- Al2Ga3Sb5 (space group Imm2), (100) surface, 8.7 Å film: HSE06 valence band maximum below the vacuum level 5.1 eV
- TiZrBr3Cl3 (space group P31m), neutral chlorine vacancy, 24-atom cell, from the pure elements: PBE+D3(BJ) defect formation energy 3.8 eV
- CrTiH (space group Amm2), (010) surface, 8.0 Å film: PW91 (remark: doubtful) electron work function 3.1 eV
- Ni2CoB3 (space group Amm2), neutral boron vacancy (site 1 of 4), 36-atom cell, from the pure elements: r2SCAN (remark: doubtful: it includes the strain energy of another functional's geometry) defect formation energy 0.9 eV
- Hg2SeTe (space group P3m1), (11-20) surface, 6.6 Å film: LDA average nearest-neighbor distance ⟨dNN⟩ 2.624 Å, separation of the film's two opposite outermost atomic planes 4.923 Å, minimum distance between any two atoms 2.564 Å
- Ta2VC3 (space group I4/mmm): PET-OMat-S (machine-learned potential) average volume per atom 11 A^3/atom
- Si2P2O (space group Cmc2_1), (010) surface, 12.7 Å film: LDA electron affinity χ 4.2 eV
- Sr2HfTiO6 (space group Fm-3m): PBEsol E_f -3.4 eV per atom